Calculated properties

Compound & Symmetry & Case & Method & Surface formation energy [J/m²] \\
\hline
Cu$_{2}$LiP$_{2}$ & I4/mmm, No. 139 & (100) surface plane, 5.8 Å film & GGA-PBE & 0.65 \\